DFT results

* ordered TaSe₁.₅S₀.₅ (P3m1), neutral V_S, 24-atom simulation cell: LDA average DOS within approximately ±0.4 eV of the Fermi level 0.492 states/eV per atom
* TaPbSe₂ (P6̄m2), As_Pb, 25% As-doped: optB88-vdW average DOS within approximately ±0.4 eV of the Fermi level 0.337 states/eV per atom
* La2CuO4 (Cmce), Ag substituting for Cu, 1 in 4: GGA-PBE average DOS within approximately ±0.4 eV of the Fermi level 0.141 states/eV per atom
* ordered Mg₀.₅Cd₀.₅ (P3m1), with +1.5% equibiaxial strain applied parallel to (0001): WC average DOS within approximately ±0.4 eV of the Fermi level 0.374 states/eV per atom
* ordered Ba₀.₇₅Sr₀.₂₅Si₂ (C2/m), Ge_Si (site 3 of 4), on 1 of 24 sublattice sites: PBE+D3 average DOS within approximately ±0.4 eV of the Fermi level 0.322 states/eV per atom
* NaMg₄Sc (F4̄3m): GGA-PBE average DOS within approximately ±0.4 eV of the Fermi level 0.733 states/eV per atom
* PtCo₂NiAl₄ (P4/mmm): LDA average DOS within approximately ±0.4 eV of the Fermi level 0.486 states/eV per atom
* WVSe₃S, nanosheet: GGA-PBE average DOS within approximately ±0.4 eV of the Fermi level 0.477 states/eV per atom